Formula & System & Functional & Remark & Quadrupole coupling C_Q of ¹⁷O [MHz] \\
\hline
low-density a-InGaZnO4 (ρ = 5.53 g/cm³) & O atom (bonded to 2 In, 1 Ga and 1 Zn at 1.83 to 2.59 Å), quenched sample no. 7, free of defects & LAK on r2SCAN geometries & such values missed their lab check; a learned potential made the glass; the sign means little, as η is near 1 & -3.77 \\